Simulation summary

AlGe3MoV (space group #8) by TASK → D(E) averaged from about 0.4 eV below to about 0.4 eV above EF 0.444 states/eV per atom
As7Ga6In (space group #160) by PET-OMat-S (machine-learned potential) → ΔEf -0.30 eV atom⁻¹
Ge2IrNi (space group #14), (001) in-plane biaxial strain of -2.25%, no out-of-plane cell relaxation by DFT-r2SCAN → D(E) averaged from about 0.4 eV below to about 0.4 eV above EF 0.296 states/eV per atom, E(ε) − E(0) 17.74 meV per atom, half-trace of the in-plane stress tensor (compression negative) -9.064 GPa
AgAuGa2Se4 (space group #82), ε_[100] = +1.5%, uniaxial by DFT-PBEsol → average volume per atom 24.5 Å³/atom
La2O6PbTi (space group #146) by SevenNet-0 (machine-learned potential) (remark: without LO-TO splitting) → highest optical phonon frequency at Γ 596 1/cm
Ag3Cu (space group #221) by DFT-r2SCAN → average volume per atom 15.9 Å³/atom
Ba3O6PbSr2 (space group #5) by DFT-HSE06 → ρ 6.355 g cm⁻³, mean nearest-neighbour (NN) spacing 2.523 Å, length of lattice vector a 6.601 Å, lattice parameter b 11.43 Å, c lattice constant 6.522 Å, angle between the a and c axes of the conventional cell 108.9 °
C4H6N2Te2Ge (space group #59), pressurized to 2 GPa by OFR2 → computed minimum direct band gap 2.203 eV
In6P3AsSb2 (space group P3m1), -1% uniaxial strain along [0001] by DFT-r2SCAN → mean transverse strain ε_trans 0.236 %
BaP2Ta (space group #166) by DFT-PBEsol → elastic constant C13 69.58 GPa, elastic constant C33 179.1 GPa, elastic constant C44 82.67 GPa, VRH Poisson's ratio 0.259, polycrystalline longitudinal sound velocity 4.728 km/s, polycrystalline transverse sound velocity 2.697 km/s
Pb5S6 (space group #12), at the lattice parameters of Sn5S6 by DFT-PBEsol → D(E) averaged from about 0.4 eV below to about 0.4 eV above EF 0.427 states/eV per atom
AlO4W (space group #12), +1.2% isotropic strain within the (001) plane by DFT-r2SCAN → E(ε) − E(0) 3.646 meV per atom, half-trace of the in-plane stress tensor (compression negative) 5.112 GPa
ordered Ge0.875Si0.125 (space group #8) by rSCAN → average volume per atom 22.6 Å³/atom
Al4AsGaP4 (space group #82) by MACE-MPA-0 (machine-learned potential) → Voigt–Reuss–Hill shear modulus 42.99 GPa, Hill-averaged Young's modulus 111.5 GPa, elastic constant C11 138.6 GPa, elastic constant C12 61.85 GPa, elastic constant C13 73.52 GPa, elastic constant C33 129.5 GPa
Al5InP6 (space group #21), -2.25% isotropic strain within the (001) plane by HSE06@PBE → computed VBM–CBM gap 2.13 eV
ordered In2.5Ga0.5S4 (space group #82) by MACE-MPA-0 (machine-learned potential) → K0 41 GPa
PtTeO (space group P4/mmm) by PET-OMat-S (machine-learned potential) → K0 124 GPa
Al2Mg6Sr (space group #123), +0.75% isotropic strain within the (001) plane by DFT-PBEsol → D(E) averaged from about 0.2 eV below to about 0.2 eV above EF 0.394 states/eV per atom, E(ε) − E(0) 0.445 meV per atom, half-trace of the in-plane stress tensor (compression negative) 0.428 GPa
C6CrGe3Ta2 (space group #156) by HISS → D(E) averaged from about 0.4 eV below to about 0.4 eV above EF 0.142 states/eV per atom, spin polarization near the Fermi level 22.41 %, largest local magnetic moment (spin contribution) 2.570 μB
ordered Cd0.25Mg0.75Se (space group #121) by MS-PBEl → computed VBM–CBM gap 2.58 eV
N5O2Ta2Y3 (space group #139), at the lattice parameters of La3Ta2N5O2 by DFT-HSE06 → computed VBM–CBM gap 1.14 eV
Al3RuTi (space group #156) by DFT (LDA) → reflectivity at 589 nm 52.04 %, refractive index at 589 nm 3.175, extinction coefficient κ (λ = 589 nm) 3.008, refractive index at 193 nm 1.492, extinction coefficient κ (λ = 193 nm) 2.464
NiPd2Si8Ti5 (space group #6), (001) in-plane biaxial strain of +2%, no out-of-plane cell relaxation by DFT-r2SCAN → D(E) averaged from about 0.4 eV below to about 0.4 eV above EF 0.443 states/eV per atom, E(ε) − E(0) 10.88 meV per atom, half-trace of the in-plane stress tensor (compression negative) 6.067 GPa
CInTiV (space group #186) by HSE03 → D(E) averaged from about 0.2 eV below to about 0.2 eV above EF 0.391 states/eV per atom